First-principles data

PBEsol on r2SCAN geometries run on cubic Mo3Si [Pm-3n], Ta impurity, rich limits set by the pure elements or spontaneous vacancies, ignoring other compounds (remark: not checked against measurements) finished: equilibrium activation energy of diffusion as an interstitial, from its most stable site (Mo-rich) = 9.42 eV, equilibrium activation energy of diffusion as an interstitial, from its most stable site (Si-rich) = 9.92 eV